Computed values

At the RPBE level, W at the Ir Σ3 (112)[1-10] symmetric tilt GB (fcc) (1 solute atom per 0.72 nm²) (remark: the same calculation in r2SCAN missed its lab check) shows a min E_seg vs. substitutional solute in bulk Ir (E_seg < 0: segregation favored) of 0.09 eV.